compound  case  method  remark  result
1T-HfS2 (monolayer, free-standing), defect: Co adatom  -  r2SCAN+rVV10  such values missed their lab check  transition level above valence band (+2/+1) -0.38 eV; transition level below conduction band (+2/+1) 2.00 eV; transition level relative to the vacuum level (+2/+1) -7.09 eV
an extra Au atom in amorphous HfO2  charge -1, Fermi level at mid-gap, mean over cells' lowest sites  PBEsol on r2SCAN geometries  not checked against measurements; a learned potential made the glass; the glass settled further in some cells  solution energy (against bulk Au) 2.34 eV; solution energy (against a free Au atom) -1.40 eV
gaseous SiH2(PH3)  name: dihydrido(phosphine)silicon  binary-encounter-Bethe (BEB) theory on G0W0 levels//ωB97X-D3(BJ)  not checked against measurements  total electron-impact ionization cross section at 10 eV 0.699 Å²; total electron-impact ionization cross section at 12 eV 1.54 Å²; total electron-impact ionization cross section at 15 eV 3.12 Å²; total electron-impact ionization cross section at 20 eV 5.72 Å²; total electron-impact ionization cross section at 30 eV 8.77 Å²; total electron-impact ionization cross section at 50 eV 10.3 Å²
bare Al(111) surface  ordered monolayer of the alkyne C8H6 (R-C≡CH → RCC* + ½ H2, R = phenyl), packing density 4.84 molecules/nm², 2 per supercell  rev-vdW-DF2  this kind of calculation missed its lab check; such changes were mostly too negative; a thicker slab binds a little more weakly  change in work function on coating -1.07 eV